{"compound": "Cu3PS4", "space_group": "P-43m", "system": "S_i⁰ center, 32-atom cell, chemical potentials of the pure elements", "method": "DFT (PBEsol)", "E_f [eV]": 1.93}
{"compound": "Co2PtNi3Al6", "system": "thin (100)-oriented layer, ~12 Å slab cut parallel to {102} of the tetragonal parent structure, with Ir occupying the outermost Co sites", "method": "HSE12", "remark": "doubtful", "work function [eV]": 4.95}
{"compound": "Hf4ZnN2", "space_group": "P2_1/m", "system": "H_i⁰ center, 28-atom supercell", "method": "r2SCAN meta-GGA", "largest displacement of a host atom [angstrom]": 0.050}
{"compound": "Hf2ZrTiO8", "space_group": "P-42m", "system": "v_O⁰ center (3-fold site), 24-atom cell, chemical potentials of the pure elements", "method": "DFT (PBEsol)", "E_f [eV]": 5.93}